- CuInAl (F-43m), on the lattice of AuInAl: DFT-PBEsol computed band gap 0.00 eV